First-principles data

We ran optB88-vdW on Ir₂ZnGa [I4/mmm, No. 139] and found that its mean density of states in a window of roughly ±0.4 eV centred on EF is 0.288 states/eV per atom.
When vacancy-ordered double perovskite cesium zirconium bromide is calculated with LDA (remark: doubtful: it includes the strain energy of another functional's geometry), the E_f is -1.97 eV atom⁻¹. In experiments on it, the formation enthalpy is -1665 kJ/mol, or -1.917 eV/atom (298 K).
When RhSn2 [Fm-3m] is calculated with PBEsol (remark: without LO-TO splitting), the highest optical phonon frequency at Γ is 163 cm-1.
When Mo₂IrRh [Pmm2, No. 25] is calculated with PET-OMat-S (machine-learned potential) (remark: without LO-TO splitting), the highest optical phonon frequency at Γ is 211 cm-1.
We ran SCAN on HfSn₃S₃Se₅ [P3m1, No. 156] and found that its effective mass of electrons is 0.47 mₑ.
We ran BLYP on Ti₇Al [P4/mmm, No. 123] (remark: doubtful: the average over energy may be far from the value at the Fermi level itself, and can even change the other way) and found that its mean density of states in a window of roughly ±0.2 eV centred on EF is 1.356 states/eV per atom.
When Ta2GeC [R3m] is calculated with r²SCAN, the mass density is 13.16 g cm⁻³, the avg. NN distance rNN is 2.322 angstrom, the lattice parameter along the a axis is 3.227 angstrom, the c is 18.74 angstrom and the mean distance d_avg of the 12 nearest atoms from the Ge site is 2.954 angstrom.
We ran SCAN+rVV10 on MgLu₂SiO₆ [R3̄, No. 148] and found that its effective mass of electrons is 0.42 mₑ.
When V₂Cr₂Mo [Amm2, No. 38] is calculated with RPA@r2SCAN, the E_f is -0.07 eV atom⁻¹.
When ordered Fe₄CoSn₀.₅Si₀.₅ [I4/mmm, No. 139] is calculated with PBEsol (remark: without LO-TO splitting), the highest optical phonon frequency at Γ is 317 cm-1.
When Ca₂La₂O₂S₃ [C2/m, No. 12] is calculated with PBEsol (remark: doubtful: it relaxed to a cell whose proportions differ from the given one's by over 8%), the lowest optical-branch frequency at the BZ center (negative for an imaginary mode) is 83.86 cm-1, the mean electronic dielectric constant ε∞ is 5.009 and the directionally averaged long-wavelength refractive index is 2.238.
We ran r²SCAN on Sr₂CuAgAl₄Si₂ [C2, No. 5] and found that its E_f is -0.34 eV atom⁻¹.